We ran DD-PBE0 on HSE06 geometries on the boron–sodium complex (B(Mg)–Na(Mg)) in Mg1 O1 [Fm3̄m, no. 225] (charge +1, spin 1/2, about C1 symmetry, nucleus: Mg with 6 O at 2.05 to 2.15 Å, 2.15 Å from the atom with the most spin) and found that its ²⁵Mg quadrupolar coupling constant CQ is 4.62 MHz and its integrated spin magnetization in the atom's Voronoi volume is -0.004 electrons.